First-principles data

We ran PBEsol on lithium metaborate (Cmc21) and found that its density is 2.15 g/cm³. When LiBO2 (phase not stated) is measured, the density is 2.18 g/cm³ (298 K, monoclinic).
When dipotassium tritelluride (Pmmn) is calculated with r2SCAN+rVV10, the density is 3.95 g/cm³, the energy above competing phases is 41 meV/atom and the cohesive energy is 2.69 eV/atom.
When Cd2CoO4 (Imma) is calculated with r2SCAN+U, the density is 6.69 g/cm³ and the energy above competing phases is 133 meV/atom.
We ran r2SCAN on KNaSn4As4 (P-6m2) and found that its density is 5.07 g/cm³, its energy above competing phases is 21 meV/atom, its cohesive energy is 2.97 eV/atom and its states at Fermi level is 0.32 per eV per atom.
When CaNiC2 (P41) is calculated with PBE, the density is 4.01 g/cm³, the energy above competing phases is -37 meV/atom and the cohesive energy is 5.78 eV/atom.
We ran r2SCAN on GdFeB4 (Cmmm) and found that its density is 7.27 g/cm³, its energy above competing phases is -2 meV/atom, its cohesive energy is 6.12 eV/atom and its states at Fermi level is 0.18 per eV per atom.
When AgCo8S8 (Fm-3m) is calculated with r2SCAN, the density is 5.27 g/cm³, the energy above competing phases is 118 meV/atom, the cohesive energy is 4.15 eV/atom and the states at Fermi level is 0.57 per eV per atom.
When MnCuZn (Imma) is calculated with PBE, the density is 7.47 g/cm³, the energy above competing phases is 101 meV/atom, the cohesive energy is 2.81 eV/atom and the states at Fermi level is 0.07 per eV per atom.
We ran r2SCAN on CaYON (P4/mmm) and found that its density is 4.63 g/cm³, its energy above competing phases is 51 meV/atom and its cohesive energy is 6.00 eV/atom.
We ran r2SCAN+rVV10 on Cs2As3 (Fmmm) and found that its density is 4.19 g/cm³, its energy above competing phases is -33 meV/atom and its cohesive energy is 2.74 eV/atom.
We ran r2SCAN+D4 on C5H7S2Cl (P21/m) and found that its density is 1.61 g/cm³ and its energy above competing phases is 81 meV/atom.
We ran PBE on Sc6ZrAs3 (P63mc) and found that its density is 4.61 g/cm³, its energy above competing phases is 17 meV/atom, its cohesive energy is 4.86 eV/atom and its states at Fermi level is 0.67 per eV per atom.
We ran r2SCAN+rVV10 on PbHfCl6 (Amm2) and found that its density is 5.26 g/cm³, its energy above competing phases is 145 meV/atom and its cohesive energy is 3.97 eV/atom.
We ran r2SCAN+rVV10 on Li3TaSe4 (P-43m) and found that its density is 3.63 g/cm³, its energy above competing phases is 52 meV/atom and its cohesive energy is 4.13 eV/atom.
We ran optB86b-vdW on Lu2SnBr8 (P2) and found that its density is 5.05 g/cm³.
When europium monotelluride (P63/mmc) is calculated with r2SCAN+rVV10, the density is 5.40 g/cm³, the energy above competing phases is 222 meV/atom, the cohesive energy is 4.20 eV/atom and the states at Fermi level is 0.04 per eV per atom. Experiment gives EuTe (phase not stated) a density of 6.48 g/cm³ (298 K, cubic crystals).
When Li4Ba5Cd2S9 (R3m) is calculated with r2SCAN+rVV10, the density is 3.93 g/cm³, the energy above competing phases is 86 meV/atom and the cohesive energy is 4.17 eV/atom.
We ran r2SCAN on YMnIn (Imma) and found that its density is 6.32 g/cm³, its energy above competing phases is 40 meV/atom, its cohesive energy is 3.62 eV/atom and its states at Fermi level is 0.64 per eV per atom.
We ran r2SCAN on LiVO2 (Cm) (nonmagnetic calculation) and found that its density is 4.45 g/cm³ and its cohesive energy is 5.50 eV/atom. Experimentally, LiVO2 (R-3m) has a density of 4.4 g/cm³.
We ran r2SCAN on Li2CoTiO4 (C2) and found that its density is 4.36 g/cm³, its energy above competing phases is 60 meV/atom and its cohesive energy is 5.38 eV/atom.
When Sr3AsCl3 (Pm-3m) is calculated with r2SCAN+rVV10, the density is 3.33 g/cm³, the energy above competing phases is 12 meV/atom and the cohesive energy is 4.22 eV/atom.
We ran PBE on plumbous fluoride (P-3m1) and found that its density is 8.46 g/cm³, its energy above competing phases is 139 meV/atom and its cohesive energy is 3.99 eV/atom. In the lab, PbF2 (PbCl2 type, Pnma) shows a cohesive energy of 244.2 kcal/mol. In the lab, PbF2 (phase not stated) shows a density of 8.24 g/cm³ (298 K).
We ran r2SCAN+U on CoTaO4 (C2/m) and found that its density is 7.16 g/cm³.
We ran r2SCAN on Ca2CoNi3 (R-3m) and found that its density is 5.69 g/cm³, its energy above competing phases is 51 meV/atom, its cohesive energy is 3.86 eV/atom and its states at Fermi level is 0.62 per eV per atom.